Simulation summary

Compound & Symmetry & Case & Functional & Remark & Result & lab value \\
\hline
PtInGa & F-43m & (110) surface, 4.4 Å film & WC & doubtful & density of states N(E) averaged over approximately EF ± 0.2 eV 0.540 states/eV per atom & - \\
WTiSi4 & No. 22 & - & r²SCAN & - & density of states N(E) averaged over approximately EF ± 0.4 eV 0.299 states/eV per atom & - \\
Pt2Ni4Si3 & No. 38 & - & WC & - & density of states N(E) averaged over approximately EF ± 0.4 eV 0.268 states/eV per atom & - \\
AlPdHf & No. 216 & (110) facet, 6.5 Å thick film & LDA & - & density of states N(E) averaged over approximately EF ± 0.2 eV 1.082 states/eV per atom & - \\
AlB2-type niobium diboride & No. 191 & hafnium at the niobium position, +1.2% (0001) epitaxial strain, dopant fraction 1/8 & TPSS & - & density of states N(E) averaged over approximately EF ± 0.4 eV 0.309 states/eV per atom & - \\
spinel zinc indate & - & - & HSE06@PBE & - & calculated band gap 2.6 eV & - \\
MgSiP2 (magnesium silicon phosphide) & No. 33 & (010) facet, 4.0 Å thick film & PBE & - & specific surface energy 0.6 J/m² & - \\
ZnHgSeTe & No. 160 & (11-20) facet, 8.8 Å thick film & HSE06 & - & IP 5.8 eV & - \\
Ag2Cd & Immm & (001) surface, 9.0 Å film & PBE & - & calculated band gap 0.0 eV & - \\
Ag2CuAl2 & Immm & (001) surface, 20.4 Å film & r²SCAN & doubtful & density of states N(E) averaged over approximately EF ± 0.2 eV 0.387 states/eV per atom & - \\
quartz-type germanium dioxide & - & neutral germanium vacancy, supercell size: 27 atoms & HSE06@PBE & doubtful & calculated largest gap near EF 2.076 eV & undoped GeO2 (hexagonal, quartz type, P3121): band gap = 6.6 eV \\
CdO & P42/mnm & (100) surface, 6.1 Å film & PBE+D3 & doubtful: it includes the strain energy of another functional's geometry & specific surface energy 0.8 J/m² & CdO (Fm-3m): mean surface energy = 0.5 J/m² (rough surface enthalpy from heat of dissolution of powder, heat of solution calorimetry) \\
SnSiGe2 & No. 25 & neutral germanium vacancy (next to 2 Ge and 2 Sn), supercell size: 32 atoms & PBE & - & average outward displacement of the defect's nearest neighbors -0.421 angstrom; maximum host-atom displacement Δr_max 0.529 angstrom & - \\
AlScN2 & No. 187 & (11-20) facet, 7.0 Å thick film & PBE & - & calculated lowest direct bandgap 1.113 eV & - \\
Al4GaN5 & No. 12 & - & SevenNet-0 (machine-learned potential) & - & bulk modulus B0 263 GPa & - \\
TaNaN2 & No. 166 & neutral tantalum vacancy, 28-atom host supercell, chemical potentials taken from the elemental phases & r²SCAN & - & E_f 11.8 eV & - \\